Computed values

compound, case, method, remark, result
polar o-HfO₂ co-doped with cation-site Gd (12.5%) and anion-site F (6.25%), "fully relaxed (zero stress), one Hf₂₈Gd₄O₆₀F₄ SQS realization, single ferroelectric domain, Voigt axes 1 ∥ long lattice vector and 3 ∥ P counted from fluorite", DFT-r2SCAN, not checked against measurements, elastic constant C11 366 GPa; elastic constant C22 382 GPa; elastic constant C33 379 GPa; elastic constant C23 132 GPa; elastic constant C13 116 GPa; elastic constant C12 143 GPa
polar Pca2₁ Hf₀.₂₅Zr₀.₇₅O₂ containing Ga on 6.25% of cation sites together with compensating O-site vacancies on 1.56% of O sites, "fully relaxed (zero stress), one Zr₂₃Hf₇Ga₂O₆₃ SQS realization, single ferroelectric domain, Voigt axes 1 ∥ long lattice vector and 3 ∥ P counted from fluorite", DFT-r2SCAN, not checked against measurements, elastic constant C11 306 GPa; elastic constant C22 382 GPa; elastic constant C33 391 GPa; elastic constant C23 130 GPa; elastic constant C13 93 GPa; elastic constant C12 119 GPa
"Sr-doped, O-deficient Pca2_1 ZrO₂ with Sr on 3.12% of cation sites and O vacancies on 1.56% (charge-compensating) plus 1.56% (uncompensated) of the O sites", "fully relaxed (zero stress), one Zr₃₁SrO₆₂ SQS realization, single ferroelectric domain, Voigt axes 1 ∥ long lattice vector and 3 ∥ P counted from fluorite", DFT (LDA), not checked against measurements, elastic constant C11 376 GPa; elastic constant C22 361 GPa; elastic constant C33 349 GPa; elastic constant C23 124 GPa; elastic constant C13 128 GPa; elastic constant C12 157 GPa
polar Pca2₁ HfO₂ containing Ba on 6.25% of cation sites together with compensating O-site vacancies on 3.12% of O sites, "single-domain (001) epitaxial film at -2% in-plane biaxial strain, single Hf₃₀Ba₂O₆₂ SQS, 1 ∥ long axis, 3 ∥ polarization defined relative to the fluorite phase", r2SCAN+rVV10, not checked against measurements, elastic constant C11 424 GPa; elastic constant C22 345 GPa; elastic constant C33 375 GPa; elastic constant C23 131 GPa; elastic constant C13 131 GPa; elastic constant C12 176 GPa
polar o-HfO₂ co-doped on the cation sublattice with Sr (6.25%) and Ta (12.5%), "fully relaxed (zero stress), one Hf₂₆Ta₄Sr₂O₆₄ SQS realization, single ferroelectric domain, Voigt axes 1 ∥ long lattice vector and 3 ∥ P counted from fluorite", DFT-r2SCAN, not checked against measurements, elastic constant C11 303 GPa; elastic constant C22 382 GPa; elastic constant C33 390 GPa; elastic constant C23 129 GPa; elastic constant C13 93 GPa; elastic constant C12 119 GPa
wurtzite ZnO co-doped with Na (16.7% of cation sites) and In (16.7% of cation sites), "fully relaxed, single Zn₃₂Na₈In₈O₄₈ SQS, single domain", r2SCAN+rVV10, "not checked against measurements; the gap is narrow, which makes responses unsure", elastic constant C11 151 GPa; elastic constant C12 97 GPa; elastic constant C13 83 GPa; elastic constant C33 117 GPa; elastic constant C44 30 GPa
polar o-ZrO₂ co-doped on the cation sublattice with Ge (3.12%) and Ce (3.12%), "fully relaxed (zero stress), one Zr₃₀GeCeO₆₄ SQS realization, single ferroelectric domain, Voigt axes 1 ∥ long lattice vector and 3 ∥ P counted from fluorite", DFT-HSE06, not checked against measurements, elastic constant C11 310 GPa; elastic constant C22 391 GPa; elastic constant C33 393 GPa; elastic constant C23 132 GPa; elastic constant C13 92 GPa; elastic constant C12 120 GPa
"polar o-phase ZrO₂ (Pca21, No. 29) with anion-site fractions of 1.56% N and 1.56% H", "σ = 0, Zr₃₂O₆₂NH simulation cell, monodomain, direction 1 = longest axis, direction 3 = +P defined from the fluorite structure", DFT-HSE06, not checked against measurements, elastic constant C11 359 GPa; elastic constant C22 402 GPa; elastic constant C33 400 GPa; elastic constant C23 132 GPa; elastic constant C13 104 GPa; elastic constant C12 137 GPa